Simulation summary

compound & space group & case & method & remark & result \\
\hline
Ir$_3$Mn & P4/mmm & +2.25% biaxial strain in the (110) plane, other dimensions held & MS1 & not the ground state & density of states within about 0.4 eV of the Fermi energy 0.991 states/eV per atom; maximum local spin moment 3.248 Bohr magnetons \\
Nb2PtAl3 & P63/mmc & on the lattice of Nb2NiAl3 & HSE06 & - & density of states within about 0.4 eV of the Fermi energy 0.278 states/eV per atom \\
Cu$_3$AsSe$_4$ & P$\bar{4}$3m & - & HSE06 & - & density of states within about 0.4 eV of the Fermi energy 0.201 states/eV per atom \\
InAl$_2$Y$_6$Mg$_3$ & Immm & - & LDA & - & density of states within about 0.4 eV of the Fermi energy 0.664 states/eV per atom \\